Simulation summary

Ge-substituted InAs (F-43m, In-site dopant fraction 6.25%, dopant concentration 1.1×10²¹ cm⁻³) (neutral dopant repeated periodically, cell clamped at the dopant-free r2SCAN+rVV10 lattice, SO coupling ignored) was studied in LAK on r²SCAN geometries (remark: the same calculation in HSE06 missed its lab check), where its ΔEBM (pristine host, rigid-band model, equal electron density) equals 1.425 eV, its m*_opt (undoped host, rigid bands, same electron concentration) equals 0.270 m₀ and its unscreened plasma frequency ħω_p (rigid-band model of the undoped host, same electron density) equals 2.38 eV.
The reaction SiH2CH3* → SiH* + CH4(g) (elimination from an adsorbed fragment; the group's CH3 leaves with one of its own H atoms) at two bonded surface atoms (Si-SiH2CH3 and Si-H) on H/Si(110) surface, H-covered everywhere but the reaction site (1.25 nm² surface cell) was studied in transition-state theory on rev-vdW-DF2//r²SCAN+rVV10 (remark: not checked against measurements), where its log k (base 10, s⁻¹) relative to the beginning of the reaction pathway, T = 400 °C equals -5.4, its log k (base 10, s⁻¹) relative to the beginning of the reaction pathway, T = 600 °C equals -1.0, its log k (base 10, s⁻¹) relative to the beginning of the reaction pathway, T = 800 °C equals 1.7 and its log k (base 10, s⁻¹) relative to the beginning of the reaction pathway, T = 1000 °C equals 3.6.
gaseous AlEt (name: ethylaluminium) was studied in B2GP-PLYP-D3(BJ)//ωB97X-D3(BJ), where its vertical ionization energy equals 7.48 eV and its AIE equals 7.39 eV.
Within r²SCAN, the oxygen-carbon pair (O_N–C_N) in beta-silicon nitride (P6_3/m, No. 176) (0 charge state, on two nitrogen sites, one coordinated by 3 Si at 1.73 to 1.74 Å and the other by 3 Si at 1.73 Å) is found to have a 3-atom average of the N net atomic charge (Bader) at 3.6 Å from the defect center of -2.31 e, a Q_N (Bader, single atom at r = 3.7 Å from the defect centre) of -2.31 e, a 2-atom average of the N net atomic charge (Bader) at 4.0 Å from the defect center of -2.31 e and a Q_N (Bader, single atom at r = 4.1 Å from the defect centre) of -2.32 e.
Zinc substituting for gallium (Zn_Ga) in beta-gallium oxide (charge 0, spin 1/2, on the Ga site with 4 O at a mean 1.84 Å, about Cs symmetry, nucleus: Ga with 6 O at 1.88 to 2.10 Å, 4.35 Å from the atom with the most spin, mean of 2 alike) was studied in DD-PBE0 on HSE06 geometries (remark: the isotropic part lacks core polarization), where its isotropic hf interaction constant a of ⁶⁹Ga equals -3.19 MHz and its b(⁶⁹Ga) (axial hf term, A∥ = a + 2b) equals 0.26 MHz.
Within BEEF-vdW on rescaled rev-vdW-DF2 geometries, N in place of one Si atom in the top plane of the Si/Ti-terminated C54-TiSi2(131) surface (off-site relaxation of N, indices for a cell with a < b < c) (remark: the same calculation in rev-vdW-DF2 missed its lab check on pure metals; metastable, as a structure with a displaced host atom lies lower) is found to have a N-on-Si defect formation energy E_f (chemical potentials: gas-phase NH3 − 3/2 H2 for N, elemental solid for Si) of 0.77 eV and an impurity segregation energy, E(this site) − E(same site type 4.6 Å deep) of -2.05 eV.
Within r²SCAN-D4//ωB97X-D3(BJ), the gas-phase dissociative electron attachment e⁻ + RuOI → RuO⁻ + I (remark: not checked against measurements; a ground state's spin is unsure) is found to have a 0 K thermochemical threshold energy of 1.36 eV.
An In atom (with a share of the trapped electrons; neighbours O at 2.06, 2.20, 2.32, 2.38 and 2.46 Å; nearest metal In at 2.96 Å; 2.99 Å from the defect) at interstitial H (charge -1; as a hydroxyl; nearest metals In at 2.4 Å, In at 2.5 Å, Ga at 2.8 Å, In at 2.9 Å and In at 3.0 Å) in amorphous In-Ga mixed oxide with a molar In-to-Ga ratio of 1:1 was studied in HSE06 ΔSCF on r²SCAN geometries (remark: not checked against measurements; a learned potential made the glass; it may ionize in a larger cell; metals trap two of the electrons, and in HSE06 such forms are almost never as stable as charge +1; includes a lasting rearrangement of the glass; without the cell's charged background, about 0.2 eV higher per unit of positive charge), where its In 3d core-level binding energy shift relative to the In average in the defect-free film equals -0.78 eV.
Within r²SCAN+rVV10, a shorted capacitor of wurtzite Ga0.67Sc0.33N (0001) between N-ended NbN(111) electrodes (8 cation planes thick, ordered alloy with zigzag chains of the rarer cation, rock-salt NbN strained to fit the film, abrupt single-domain model, planes counted from the interface that the polarization points away from) (remark: not checked against measurements; the electrode is strained by up to 6.2%; an electrode reconstructed) is found to have an out-of-plane polar offset Δz(cation–anion) at cation plane 1 of 0.50 Å, an out-of-plane polar offset Δz(cation–anion) at cation plane 2 of 0.56 Å, an out-of-plane polar offset Δz(cation–anion) at cation plane 3 of 0.58 Å, an out-of-plane polar offset Δz(cation–anion) at cation plane 4 of 0.58 Å, an out-of-plane polar offset Δz(cation–anion) at cation plane 5 of 0.58 Å and an out-of-plane polar offset Δz(cation–anion) at cation plane 6 of 0.57 Å.
Within r²SCAN+rVV10, monoclinic (P21/c) HfO2 with Gd on 6.25% of the cation sites and compensating vacancies on 1.56% of the O sites (stress-free, one quasi-random Hf30Gd2O63 cell) is found to have a calculated density of 9.941 g/cm3 and an effective polar phonon frequency of 341 1/cm.
Within r²SCAN, vacancy-mediated migration of silver in TiC (titanium carbide) (Fm-3m, No. 225) (substituting for C, as a complex with a vacant C site) (remark: not checked against measurements; activation energies built on it missed their lab check) is found to have a migration barrier in all three dimensions of 3.12 eV and a highest transition-state energy among the impurity hops, referenced to the ground-state impurity–vacancy complex of 1.72 eV.
Within HSE06, tantalum substituting for carbon (Ta_C) in 4H-silicon carbide (4H polytype, Ta displaced from the quasi-cubic C site, q = +1) (remark: from a small supercell, whose images affect the defect strongly) is found to have a Ta self-force constant along the softest principal axis of 18.8 eV/Å², a middle eigenvalue of the on-site force-constant matrix of Ta of 37.9 eV/Å² and a largest eigenvalue of the on-site force-constant matrix of Ta of 38.4 eV/Å².
Within r²SCAN+rVV10, one Kr atom in amorphous SiBCN with 8% H (modelled as Si28B24N54C8H10) (at one cell's bottleneck, in a ring of 4 Si, 3 B and 7 N atoms, centred 1.6 Å from the nearest atom of the undisturbed glass, closest contact Kr to B 2.17 Å, at the transition state) (remark: the glass is a bond-switching model) is found to have a highest harmonic vibrational wavenumber of the guest in the rigid glass of 290 1/cm and a harmonic wavenumber ν̃ of the 2nd highest guest mode in a rigid glass matrix of 170 1/cm.
Within r²SCAN ΔSCF, a vacancy of Se in 2H-WSe2 (P63/mmc) (2H polytype, at the measured lattice, charge 0, atom: Se with 3 W at 2.49 Å, 3.5 Å from the defect) (remark: such values missed their lab check, which had only other elements) is found to have an EB(Se 3d) − EB(Se 3d, perfect crystal) of -0.09 eV, an initial-state contribution to the Se 3d core-level shift relative to the perfect crystal of -0.10 eV and a final-state relaxation contribution to the Se 3d BE shift from the perfect-lattice value of 0.01 eV.
A Ga atom (bonded to 4 O; to 5 O without the defect; 2.19 Å from the defect) at an O vacancy holding two H (charge +2; as one H on metal and a hydroxyl; the missing O was bonded to 1 In, 2 Ga and 1 Zn; nearest metals Ga at 1.7 Å, Ga at 2.2 Å, In at 2.4 Å, Zn at 2.5 Å and Zn at 3.6 Å) in a-InGaZnO (In:Ga:Zn = 1:2:1) was studied in HSE06 on r²SCAN geometries (remark: such values missed their lab check; a learned potential made the glass; the sign means little, as η is near 1), where its NQCC C_Q for Ga-71 equals -19.3 MHz.
The initial uptake of HfCl4 after the inhibitor (dimethylamino)trimethylsilane (100 Pa; a full layer wherever it stays) on bare W(110) versus amorphous Si3N4 with 4.3 NH2 and 4.3 NH per nm² (precursor at 10 Pa) was studied in transition-state theory on r²SCAN+rVV10 (no better than guessing on published processes) (remark: this method missed its lab check on sticking probabilities; first steps on ideal surfaces, not a film's selectivity; one patch of a glass that a learned potential made; the slab has a lower form; this approach missed its lab check on selectivity; uptake on Si3N4 may be too high; uptake on W(110) is rough), where its log10 uptake rate on W(110) minus log10 uptake rate on Si3N4 at 150 °C equals -4.2, its log10 uptake rate on W(110) minus log10 uptake rate on Si3N4 at 250 °C equals -4.3 and its log10 uptake rate on W(110) minus log10 uptake rate on Si3N4 at 350 °C equals -4.4.
the gas-phase reaction [PbMe2]2 → 2 PbMe2 was studied in a collision-limit estimate on ωB97M(2)//PBE0-D3(BJ) (remark: not checked against measurements), where its log10 of the upper limit to the high-pressure-limit rate constant (s⁻¹) at 200 °C equals 11.8 and its log10 of the upper limit to the high-pressure-limit rate constant (s⁻¹) at 300 °C equals 12.9.
cyclo[CH2CH2CH2CHCH](ads) on Ru(10-11) was studied in RPBE//rev-vdW-DF2 (remark: the same calculation in rev-vdW-DF2 missed its lab check on binding energies), where its harmonic Gibbs free energy of adsorption at 10 Pa and 200 °C equals 0.78 eV, its harmonic Gibbs free energy of adsorption at 10 Pa and 300 °C equals 1.06 eV and its harmonic Gibbs free energy of adsorption at 10 Pa and 400 °C equals 1.33 eV.
Within PBEsol, the band of the symmetric C-H stretch of CH3 bonded to N (the lower in wavenumber of 2 such; 2 modes per cell) at the reacting site after the step Ge-H* + Hf(NEtMe)4 → Ge-Hf(NEtMe)3* + HNEtMe on Ge(100)-(2×1), with one H on each dimer atom (1.3 nm² cell) (remark: the product may have lower forms) is found to have an average length of the stretching bonds of 1.117 Å.
Within optB88-vdW//rev-vdW-DF2, the SiFI2* → SiI2* + F* step on the Si-terminated PtSi(011) slab (axes b < a < c) (remark: not checked against measurements) is found to have a ΔE of reaction with adsorbates at infinite separation of -0.39 eV.
An O atom (neighbours Ga at 1.86 Å (which has 4 O), Zn at 1.96 Å (3 O), Zn at 2.08 Å (4 O), In at 2.16 Å (5 O); 2.44 Å from the defect) at an O vacancy holding two H (charge 0; as two H on metals; the missing O was bonded to 2 In and 2 Zn; nearest metals Zn at 1.9 Å, In at 2.2 Å, Zn at 2.5 Å, In at 2.5 Å and Zn at 3.0 Å) in a-InGaZnO (In:Ga:Zn = 3:1:1) was studied in r²SCAN (remark: such values missed their lab check; a learned potential made the glass), where its ¹⁷O C_Q equals 2.74 MHz and its asymmetry parameter η of the electric field gradient tensor equals 0.20.
Within r²SCAN, a Zn atom (bonded to 4 O; 3.87 Å from the defect) at an O vacancy holding two H (charge +2; as one H on metal and a hydroxyl; the missing O was bonded to 4 In; nearest metals In at 2.3 Å, In at 2.3 Å, In at 2.3 Å, In at 2.6 Å and Ga at 3.6 Å) in amorphous InGaZnO4 of low density (5.53 g/cm³) (remark: not checked against measurements; a learned potential made the glass; without the cell's charged background, about 0.2 eV higher per unit of positive charge; with the core hole its sign may differ) is found to have a Zn 1s binding energy shift without final-state effects, relative to the Zn average in the defect-free film of 0.59 eV and a Zn 1s binding energy shift in the initial-state approximation, relative to the same atom without the defect of 0.19 eV.
Within HSE06 (relaxed in HSE06), a substitutional fluorine impurity (F_O) in amorphous In-Ga-Zn-O of composition In:Ga:Zn = 2:1:1 (O site with original O–In bond lengths of 2.10, 2.17, 2.19 and 2.38 Å, EF at the CBM, referenced to ½F2 and ½O2) (remark: a learned potential made the glass; not checked against measurements; one site in one model; the ion has left its site, so it's more like an interstitial near a neutral vacancy) is found to have a defect formation energy, q = -1 of 0.64 eV.
Within B3LYP-D4/C-PCM with 12 explicit outer waters, [Cu(NH2OH)(H2O)5]2+ in water (octahedral, doublet, ligand bound by 1 amine N, protonated at O on N; ligand, in any protonation state: hydroxylamine) is found to have an average bond distance between Cu and the amine N of the ligand of 2.037 Å, a d_avg(Cu–OH₂) of 2.188 Å, a total number of HBs donated to the outer solvating waters of 9 and a total number of HBs accepted from the outer solvating waters of 3.
Within HSE06, oxygen vacancy with incorporated sulfur near the interface of amorphous SiO2 on amorphous InGaZnO4, model 2 (0.5 Å from interface 1 on the amorphous InGaZnO4 side) (remark: one site in one model; includes a wider rearrangement of the stack; a lower structure may be missing; an unsure charge correction; not checked against measurements) is found to have a detachment energy of sulfur as a free atom when the Fermi level lies at the valence band edge of amorphous InGaZnO4 of 3.22 eV.
electron-impact polar dissociation of NiH gas to H⁻ + Ni⁺ was studied in CCSD(T)//ωB97X-D3(BJ) (remark: not checked against measurements), where its 0 K thermochemical threshold energy equals 9.75 eV.
scission of surface-bound Ti(HBr)(NH2) into surface-bound Ti(NH2) and HBr on the N/Ti termination of TiN(100) was studied in harmonic transition-state theory on rev-vdW-DF2 (remark: this method missed its lab check on barriers; freeing the products takes more than this barrier; a reactant or product has no intact minimum), where its log10 of the forward rate coefficient in s⁻¹ at 200 °C equals 6.8, its log10 of the forward rate coefficient in s⁻¹ at 300 °C equals 7.8 and its log10 of the forward rate coefficient in s⁻¹ at 400 °C equals 8.5.
the splitting of the Ge–H bond in GeH(GeH3)2–H (a cluster mimicking Ge) by molecular water under aqueous conditions (1 further explicit water, in pure water, direct path with no adduct) was studied in LC-ωPBE-D3(BJ)/SMD//B3LYP-D4 (remark: this method missed its lab check; the change with temperature is unreliable; ωB97M-V's barriers for Ge and SiGe are far above those from measured etch rates), where its log₁₀(k_TST/s⁻¹) per bond (pure H₂O, 80 °C) equals -20.9 and its log₁₀(k_TST/s⁻¹) per bond (pure H₂O, 160 °C) equals -15.9.
Within a collision-limit estimate on ωB97M-V//PBE0-D3(BJ), the gas-phase reaction Zr(SiH3)(OMe)3 → Zr(SiH3)(OMe)2 + OMe (remark: not checked against measurements) is found to have a log10 of the upper limit to the high-pressure-limit rate constant (s⁻¹) at 200 °C of -35.4, a log10 of the upper limit to the high-pressure-limit rate constant (s⁻¹) at 300 °C of -25.9 and a log10 of the upper limit to the high-pressure-limit rate constant (s⁻¹) at 400 °C of -19.1.
wurtzite-type AlN with charge-balanced vacancy concentrations of 2.08% on the cation sublattice and 2.08% on the N sublattice (unstressed, Al47N47 simulation cell, polarization switching of 48 f.u. along the lowest unconstrained path identified) was studied in r²SCAN+rVV10 (remark: not checked against measurements), where its barrier height for polarization switching equals 75.5 meV per formula unit.
Within r²SCAN+rVV10, La-doped 180° (010) domain wall (La on the Hf site) in the polar orthorhombic Pca2_1 phase of HfO2 (no sign change of the tetragonal X2⁻ mode, polar layers in register, net charge -1, defect at fractional position (0, 0, 0) of the nonpolar parent, wall area 53 Å² per defect, wall migration by the shift-inside path (O stays in its cation tetrahedron)) (remark: not checked against measurements; uncorrected for its images' field, which can attract the wall) is found to have an activation energy of the single wall step that crosses the defect, taken in the easier direction of 0.071 eV, a domain-wall step barrier through the defect, harder direction of 0.518 eV, a ΔE_barrier for the DW to pass the defect, overall, easier direction of 0.537 eV and a highest overall energy barrier for domain-wall motion past the defect in the harder direction of 0.710 eV.
Within r²SCAN+rVV10, a 5-layer stack of WS2 in AbA CaC AcA CbC BcB stacking (sites lettered from the bottom, anions in capitals) (remark: not checked against measurements) is found to have an interlayer adhesion energy per interface of 22.52 meV Å⁻², a potential step (top vacuum minus bottom vacuum) of -1.0 mV and a vertical 2D polarization (up is positive) of -0.009 pC/m.